First-principles data

| formula | system | theory | remark | Ga 1s XPS binding energy shift (initial-state approximation) referenced to the mean of all Ga sites in the defect-free film [eV] | initial-state gallium 1s core-electron binding energy minus that of the same atom without the defect [eV] |
|---|---|---|---|---|---|
| InGaZnO$_{4}$ quenched into the amorphous state at 270 K ps⁻¹ | Ga atom (bonded to 5 O; to 4 O without the defect; 3.30 Å from the defect) at an O vacancy (charge 0; the missing O was bonded to 2 In, 1 Ga and 1 Zn; nearest metals Zn at 1.8 Å, In at 1.9 Å, In at 2.7 Å, Ga at 3.3 Å and Ga at 3.5 Å) | r2SCAN meta-GGA | not checked against measurements; a learned potential made the glass; includes a lasting rearrangement of the glass; with the core hole its sign may differ | 0.12 | -0.11 |